Within r2SCAN, AgCrZrS<sub>4</sub> (#10) is found to have a hole effective mass at 9° from [101] of 0.25 m₀, a hole effective mass at 7° from [10−1] of 0.77 m₀ and a hole mass along the b-axis of 1.7 m₀.
Within r²SCAN+rVV10, Tl<sub>2</sub>SnS<sub>3</sub> (#12) is found to have a hole mass 7° off the a-axis of 0.19 m₀, a hole mass along the b-axis of 0.51 m₀ and a m* of holes at 7° from the normal to (001) of 0.87 m₀.
Within r2SCAN, Cs<sub>2</sub>Tl<sub>2</sub>ZnF<sub>6</sub> (#12) is found to have a m* of holes at 9° from the normal to (001) of 2.6 m₀, a hole mass along the b-axis of 3.1 m₀ and a hole mass 9° off the a-axis of 23 m₀.
Within r2SCAN, YZr<sub>3</sub>F<sub>15</sub> (#2) is found to have a hole mass along the b-axis of 8.1 m₀.
Within r2SCAN, K<sub>2</sub>TlBiF<sub>6</sub> (#146) is found to have a valence-band hole effective mass within the ab plane of 1.4 m₀ and a hole effective mass along [001] of 1.9 m₀.
Na4GeO4 (P-1) was studied in r2SCAN, where its hole effective mass at 16° from [11−1] equals 12 m₀, its hole effective mass at 4° from [101] equals 18 m₀ and its hole effective mass at 29° from [1−10] equals 27 m₀.
Within r²SCAN+rVV10, Ag<sub>2</sub>MnSiSe<sub>4</sub> (#121) is found to have a valence-band hole effective mass within the ab plane of 1.2 m₀ and a hole effective mass along [001] of 4.0 m₀.
Within r²SCAN+rVV10, C<sub>8</sub>H<sub>5</sub>ClO<sub>3</sub> (#14) is found to have a m* of holes at 11° from the c-axis of 6.0 m₀, a hole mass along the b-axis of 11 m₀ and a hole effective mass at 11° from the normal to the bc plane of 18 m₀.
Within r²SCAN+rVV10, Pb<sub>2</sub>SnCl<sub>8</sub> (#12) is found to have a hole effective mass at 5° from the normal to the bc plane of 1.5 m₀, a m* of holes at 5° from the c-axis of 12 m₀ and a hole mass along the b-axis of 13 m₀.
Cu2ZrSe3 (P21/m) was studied in r²SCAN+rVV10, where its hole mass along the b-axis equals 0.32 m₀, its m* of holes at 4° from the c-axis equals 14 m₀ and its hole effective mass at 4° from the normal to the bc plane equals 17 m₀.
Within r²SCAN+U, Sr2FeTaO6 (P21/c) is found to have a hole mass along the b-axis of 1.1 m₀, a hole mass 9° off the a-axis of 1.3 m₀ and a m* of holes at 9° from the normal to (001) of 4.0 m₀.
Within r²SCAN+rVV10, C19H15BBrNO2 (P-1) is found to have a hole effective mass at 2° from [101] of 6.6 m₀ and a hole mass 23° off the a-axis of 15 m₀.
Within r2SCAN, BaCu<sub>2</sub>(PO<sub>4</sub>)<sub>2</sub> (#2) is found to have a hole effective mass at 11° from [1−1−1] of 2.8 m₀, a hole effective mass at 17° from [110] of 5.1 m₀ and a hole effective mass at 17° from [1−11] of 32 m₀.
Cs<sub>2</sub>RbBi<sub>2</sub>Cl<sub>9</sub> (#150) was studied in r²SCAN+rVV10, where its valence-band hole effective mass within the ab plane equals 3.1 m₀ and its hole effective mass along [001] equals 0.74 m₀.
Within r²SCAN+U, Mg2TaVO6 (R3) is found to have a valence-band hole effective mass within the ab plane of 21 m₀ and a hole effective mass along [001] of 6.8 m₀.
Within r2SCAN, CaZnSi3O8 (P-1) is found to have a hole effective mass at 3° from [1−10] of 3.0 m₀ and a hole effective mass at 12° from [110] of 9.8 m₀.
Within r2SCAN, Ag<sub>3</sub>IF<sub>2</sub> (#12) is found to have a hole mass along the b-axis of 2.1 m₀, a hole effective mass at 6° from the normal to the bc plane of 3.3 m₀ and a m* of holes at 6° from the c-axis of 17 m₀.
vanadium(III) metaphosphate (#19) was studied in r²SCAN+U, where its hole mass along the b-axis equals 19 m₀, its hole effective mass along the a axis equals 27 m₀ and its hole effective mass along [001] equals 33 m₀.
K3InSb2 (Ibam) was studied in r²SCAN+rVV10, where its hole effective mass along [001] equals 1.9 m₀, its hole effective mass along the a axis equals 3.4 m₀ and its hole mass along the b-axis equals 5.9 m₀.
ferrous thiocyanate (#12) was studied in r²SCAN+rVV10, where its hole effective mass along the a axis equals 3.8 m₀, its hole mass along the b-axis equals 19 m₀ and its m<sub>h</sub>* (⊥ ab plane) equals 37 m₀.
Sr<sub>2</sub>ZrWO<sub>6</sub> (#2) was studied in r²SCAN+U, where its m* of holes at 15° from the normal to (001) equals 3.8 m₀, its hole effective mass at 17° from [1−10] equals 3.8 m₀ and its hole effective mass at 9° from [110] equals 5.9 m₀.
Within r2SCAN, CsBa<sub>2</sub>Ni<sub>2</sub>H<sub>11</sub> (#139) is found to have a valence-band hole effective mass within the ab plane of 10 m₀ and a hole effective mass along [001] of 0.49 m₀.
Within r²SCAN+rVV10, KLiIrCl<sub>6</sub> (#163) is found to have a valence-band hole effective mass within the ab plane of 6.0 m₀ and a hole effective mass along [001] of 10 m₀.
Within r2SCAN, CaGd<sub>2</sub>O<sub>4</sub> (#62) is found to have a hole effective mass along the a axis of 3.6 m₀, a hole mass along the b-axis of 5.8 m₀ and a hole effective mass along [001] of 9.5 m₀.
Within r²SCAN+rVV10, C7H14ClN10O6Sm (P-1) is found to have a m<sub>h</sub>* along [10−1] of 10 m₀.
Within r2SCAN, holmium oxide chloride (#129) is found to have a valence-band hole effective mass within the ab plane of 1.3 m₀ and a hole effective mass along [001] of 2.9 m₀.
AuScTe<sub>2</sub> (#113) was studied in r²SCAN+rVV10, where its valence-band hole effective mass within the ab plane equals 0.30 m₀ and its hole effective mass along [001] equals 0.34 m₀.
Cs<sub>2</sub>TaI<sub>4</sub>Br<sub>2</sub> (#12) was studied in r²SCAN+rVV10, where its hole mass along the b-axis equals 5.8 m₀, its m<sub>h</sub>* (⊥ ab plane) equals 8.0 m₀ and its hole effective mass along the a axis equals 24 m₀.
Within r²SCAN+rVV10, C<sub>22</sub>H<sub>18</sub>F<sub>4</sub>I<sub>2</sub>N<sub>2</sub>S<sub>2</sub> (#2) is found to have a hole effective mass at 10° from [10−1] of 2.0 m₀, a hole effective mass at 19° from [101] of 3.4 m₀ and an effective mass of holes at 2° to the ac-plane normal of 31 m₀.
Within r²SCAN+U, Mn<sub>2</sub>OCl<sub>2</sub> (#70) is found to have a hole effective mass along [001] of 0.64 m₀, a hole effective mass along the a axis of 1.1 m₀ and a hole mass along the b-axis of 1.6 m₀.
Within r²SCAN+rVV10, KSrPmBr<sub>6</sub> (#163) is found to have a valence-band hole effective mass within the ab plane of 9.8 m₀ and a hole effective mass along [001] of 1.2 m₀.
Within r²SCAN+rVV10, KTmCl<sub>4</sub> (#15) is found to have a hole effective mass along the a axis of 1.1 m₀.